First-principles data

DFT (r2SCAN) gives an O atom (bonded to 2 In, 1 Ga and 1 Zn; 3.62 Å from the defect) at interstitial H (charge -1; as a hydroxyl; nearest metals Zn at 2.2 Å, Zn at 2.4 Å, In at 2.8 Å, Ga at 2.9 Å and Zn at 3.1 Å) in InGaZnO₄ (amorphous) (remark: not checked against measurements; a learned potential made the glass; metals trap two of the electrons, and in HSE06 such forms are almost never as stable as charge +1; includes a lasting rearrangement of the glass; without the cell's charged background, about 0.2 eV higher per unit of positive charge; with the core hole its sign may differ) an initial-state O 1s binding-energy shift (relative to its element's mean in the defect-free film) of 0.36 eV and an initial-state O 1s binding-energy shift (relative to the same atom without the defect) of -0.01 eV.